According to DFT (PBEsol), NiPdGe (space group #129) (+0.75% biaxial strain in the (110) plane) (remark: without LO-TO splitting) has a highest zone-center phonon frequency of 299 cm⁻¹.
At the MACE-MPA-0 (machine-learned potential) level, BaLi2O2 (space group #164) (remark: without LO-TO splitting) shows a highest zone-center phonon frequency of 507 cm⁻¹.
At the DFT (PBEsol) level, AlFe4VSi2 (space group #166) (-1.5% biaxial strain in the (10-10) plane) (remark: without LO-TO splitting) shows a highest zone-center phonon frequency of 411 cm⁻¹.
According to DFT (PBEsol), LaTaN2O (space group Ima2) (remark: without LO-TO splitting) has a highest zone-center phonon frequency of 897 cm⁻¹.